Calculated properties

Cd₅ZnSTe₅ (#25); GGA-PBEsol; hole effective mass (harmonic mean over directions) 0.156 m₀; median of the optical transition energies 4.249 eV
C₇H₆ClN₃O₄S₂ (#1), +1.5% isotropic strain within the (001) plane; DFT-LDA (remark: doubtful); hole effective mass (harmonic mean over directions) 5.828 m₀
C₆H₄ClNO (#4); mTASK (remark: doubtful); hole effective mass (harmonic mean over directions) 3.974 m₀
CaGa₄O₇ (#15), uniaxially strained by +1.5% along [010]; GGA-PBEsol (remark: doubtful); hole effective mass (harmonic mean over directions) 1.697 m₀
YInOS₂ (#129); optB88-vdW; hole effective mass (harmonic mean over directions) 0.666 m₀
ZrS₂I₂ (#2); DFT-LDA; hole effective mass (harmonic mean over directions) 1.522 m₀
NaLiZnS₂ (#156); r²SCAN; hole effective mass (harmonic mean over directions) 0.796 m₀
ZnIn₄As₄S (#160); EV93; hole effective mass (harmonic mean over directions) 0.108 m₀
GeTeF₆ (#148), under 5 GPa pressure; DFT-LDA; hole effective mass (harmonic mean over directions) 0.491 m₀
Ca2CrO3I (P4/nmm); HSE12; hole effective mass (harmonic mean over directions) 0.728 m₀; maximum local spin moment 2.517 Bohr magnetons
CsMnBr₃ (#221); r²SCAN; hole effective mass (harmonic mean over directions) 0.859 m₀; maximum local spin moment 4.472 Bohr magnetons; vs lab value: CsMnBr3 (CsNiCl3 type, P63/mmc): ordered moment 3.5 μB (for Mn, 4.5 K)
γ-Ge₃N₄, -2.4% isotropic strain within the (110) plane; PBEsol+D3; hole effective mass (harmonic mean over directions) 0.849 m₀; strain energy E_s 22.49 meV atom⁻¹; mean in-plane normal stress in the tension-positive convention -14.98 GPa
ordered In₀.₃₇₅Ga₀.₅Al₀.₁₂₅P (#6), sheared by +2.25% between the [100] and [010] axes; r²SCAN; hole effective mass (harmonic mean over directions) 0.242 m₀; strain energy E_s 1.120 meV atom⁻¹; shear stress σ_s 0.709 GPa
RbAlSe2O8 (P-3m1), at 12 GPa; PBEsol+D3 (remark: doubtful); hole effective mass (harmonic mean over directions) 2.250 m₀
ordered Sr₂AsCl₀.₅Br₀.₅ (#74); r²SCAN; hole effective mass (harmonic mean over directions) 0.399 m₀; total energy with respect to the P2/m configuration with 46% unlike-atom pairs 43.47 meV atom⁻¹
SbGa₃S₄Te₂ (#8); GGA-PBEsol; hole effective mass (harmonic mean over directions) 0.568 m₀
MgS (#156); WC; hole effective mass (harmonic mean over directions) 0.835 m₀
CSe2 (Pa-3), at 0.5 GPa; DFT-LDA; hole effective mass (harmonic mean over directions) 0.790 m₀
Zn2GaAl3O8 (Cm); GGA-PBEsol (remark: doubtful); hole effective mass (harmonic mean over directions) 1.797 m₀
ordered Ba₀.₅Sr₀.₅HfO₃ (#123); r²SCAN (remark: doubtful); hole effective mass (harmonic mean over directions) 1.258 m₀
YBiO₄ (#141), -0.8% isotropic strain within the (001) plane; r²SCAN (remark: doubtful); hole effective mass (harmonic mean over directions) 0.858 m₀
ordered In₀.₅Al₀.₅P₀.₅As₀.₅ (#156); LDA+SOC; hole effective mass (harmonic mean over directions) 0.133 m₀
Cs₂PdF₃Br (#38); GGA-PBEsol (remark: doubtful); hole effective mass (harmonic mean over directions) 3.547 m₀
Cu₂ZnTiS₄ (#82); r²SCAN (remark: doubtful); hole effective mass (harmonic mean over directions) 1.225 m₀
C2H12B2N2 (P21/c); r2SCAN+rVV10; hole effective mass (harmonic mean over directions) 1.921 m₀
InGa₂Sc₃N₆ (#38); r²SCAN; hole effective mass (harmonic mean over directions) 0.249 m₀
BaLa2MgS5 (I4/mcm); GGA-PBEsol; hole effective mass (harmonic mean over directions) 0.686 m₀
CaHF (#59); GGA-PBEsol; hole effective mass (harmonic mean over directions) 0.776 m₀; median of the optical transition energies 8.473 eV
Ga5Al3Te3Se5 (P3m1); GLLB-SC; hole effective mass (harmonic mean over directions) 0.294 m₀
POF (#4); DFT-LDA (remark: doubtful); hole effective mass (harmonic mean over directions) 1.199 m₀
ordered Mg₀.₈Zn₀.₂S (#160); mTASK; hole effective mass (harmonic mean over directions) 0.724 m₀
LiTlO (P63mc); r2SCAN+D3(BJ); hole effective mass (harmonic mean over directions) 1.011 m₀; ΔE (vs. Pmmn phase) 99.24 meV atom⁻¹